DFT results

crystal & symmetry & theory & result \\
\hline
Pa2Ni2In & P4/mbm & r2SCAN meta-GGA & total magnetic moment per atom 0.00 μB/atom \\
tetragonal lutetium cobalt silicide (LuCo2Si2) & I4/mmm, No. 139 & DFT (PBEsol) & ρ_ph(300 K) along the highest-conductivity axis, with SOC 9.69 uOhm cm; maximum-to-minimum directional resistivity ratio including the spin-orbit interaction 1.81; ρ_ph(77 K) from Ziman's formula (SOC included) 1.70 uOhm cm; phonon-limited temperature coefficient of resistivity α (300 K, SOC included) 0.394 % per K; Drude momentum relaxation time at room temperature including spin–orbit interaction 21.9 fs; plasma frequency (PBEsol+SOC) 4.03 eV \\